Calculated properties

Within GGA-PBEsol, the (100) surface of GaSb [I-4m2] (13.6 Å film) is found to have a surface energy per unit area of 0.52 J/m².

Within PBEsol+D3(BJ), SnSi2CGe2 (11-20) [#156] (5.7 Å film) (remark: doubtful: it includes the strain energy of another functional's geometry) is found to have a surface energy per unit area of 1.38 J/m².

The (10-11) surface of SnSb2S2Te2 [R-3m] (3.5 Å film) was studied in GGA-PBEsol, where its surface energy per unit area equals 0.42 J/m².

MgCd2S3 (100) [#31] (6.1 Å film) was studied in WC (remark: doubtful: it includes the strain energy of another functional's geometry), where its surface energy per unit area equals 0.56 J/m².

Within GGA-PBE, the (0001) surface of D019 MoCo3 [P63/mmc] (8.2 Å film) is found to have a surface energy per unit area of 2.64 J/m².

Within SevenNet-0 (machine-learned potential), SnSiO4 (110) [#20] (15.3 Å film) is found to have a surface energy per unit area of 0.50 J/m².

InAlO3 (100) [#12] (12.8 Å film) was studied in r²SCAN (remark: doubtful: it includes the strain energy of another functional's geometry), where its surface energy per unit area equals 0.59 J/m².

Within r²SCAN, CrCS (100) [#31] (7.2 Å film) (remark: doubtful: it includes the strain energy of another functional's geometry) is found to have a surface energy per unit area of 0.71 J/m².

WGeSi (001) [#63] (9.3 Å film) was studied in PET-OMat-S (machine-learned potential), where its surface energy per unit area equals 1.67 J/m².

Within r2SCAN+D3(BJ)-ATM, GeSiO4 (100) [#65] (9.2 Å film) is found to have a surface energy per unit area of 1.64 J/m².

Within LDA, chalcopyrite CuTlSe2 (110) (4.1 Å film) (remark: doubtful: it includes the strain energy of another functional's geometry) is found to have a surface energy per unit area of 0.46 J/m².

Within GGA-PBEsol, Li2ClF (110) [#123] (7.2 Å film) (remark: doubtful: it includes the strain energy of another functional's geometry) is found to have a surface energy per unit area of -0.03 J/m².

GeSnO4 (100) [#65] (13.1 Å film) was studied in revTPSS (remark: doubtful: it includes the strain energy of another functional's geometry), where its surface energy per unit area equals 1.13 J/m².

Within GGA-PBE, the (111) surface of Li2O [Fm-3m] (13.4 Å film) is found to have a surface energy per unit area of 0.53 J/m².

The (010) surface of GaAlAsSb [Cm] (4.2 Å film) was studied in GGA-PBE, where its surface energy per unit area equals 0.41 J/m².

Within GGA-PBE, fcc aluminium (001) (4.0 Å film) is found to have a surface energy per unit area of 1.02 J/m². When Al (Fm-3m) is measured, the mean surface energy is 1.14 J/m² (at 23-32% of melting temperature, possibly oxidized surface, void annealing).

Zn5S3Se2 (11-20) [#160] (3.9 Å film) was studied in PBE+D3 (remark: doubtful: it includes the strain energy of another functional's geometry), where its surface energy per unit area equals 0.58 J/m².

CsRbGeF6 (110) [#216] (6.4 Å film) was studied in SevenNet-l3i5 (machine-learned potential), where its surface energy per unit area equals 0.13 J/m².

A (010) slab of indium(II) telluride (InTe) [#12] (8.9 Å film) was studied in PBE+D3(BJ) (remark: doubtful: it includes the strain energy of another functional's geometry), where its surface energy per unit area equals 0.43 J/m².

Au3AgIn (11-20) [#156] (6.9 Å film) was studied in PET-MAD-S 1.6 (machine-learned potential), where its surface energy per unit area equals 0.78 J/m².

Within vdW-DF-cx, α-molybdenum diboride (11-20) (9.1 Å film) (remark: doubtful: it includes the strain energy of another functional's geometry) is found to have a surface energy per unit area of 2.71 J/m².

The (110) surface of zinc-blende AlAs [F-43m] (8.0 Å film) was studied in r²SCAN, where its surface energy per unit area equals 0.85 J/m².

Within GGA-PBE, Cr3Te2Se (11-20) [#187] (7.6 Å film) (remark: doubtful: it includes the strain energy of another functional's geometry) is found to have a surface energy per unit area of 0.33 J/m².

Within PET-OMat-S (machine-learned potential), PdPt5Ge3 (010) [#38] (5.9 Å film) is found to have a surface energy per unit area of 1.21 J/m².

Within rev-vdW-DF2, a (110) slab of calcium dichloride (CaCl2) [#225] (9.4 Å film) is found to have a surface energy per unit area of 0.41 J/m².

Within MS2, a (110) slab of caesium hexafluorogermanate (Cs2GeF6) [#225] (6.5 Å film) (remark: doubtful: it includes the strain energy of another functional's geometry) is found to have a surface energy per unit area of 0.14 J/m².

Within r²SCAN, a (10-11) slab of germanium disulphide (GeS2) [#154] (8.0 Å film) (remark: doubtful: it includes the strain energy of another functional's geometry) is found to have a surface energy per unit area of 0.47 J/m².

Within r²SCAN, a (11-20) slab of barium monosulfide (BaS) [#194] (8.7 Å film) is found to have a surface energy per unit area of 0.64 J/m².

A (100) slab of niobyl phosphate (NbPO5) [#129] (16.1 Å film) was studied in GGA-PBEsol, where its surface energy per unit area equals 1.25 J/m².

Within SevenNet-l3i5 (machine-learned potential), the (10-10) surface of MgTe [P63mc] (12.0 Å film) is found to have a surface energy per unit area of 0.34 J/m².

Within GGA-PBE, M'-type yttrium orthotantalate (010) (5.4 Å film) (remark: doubtful: it includes the strain energy of another functional's geometry) is found to have a surface energy per unit area of 0.55 J/m².

Within EAM (force field), Ni3Al4 (001) [#12] (4.6 Å film) is found to have a surface energy per unit area of 1.42 J/m².